At the optB88-vdW level, HfTeH2 in R3m shows a bulk modulus of 93 GPa.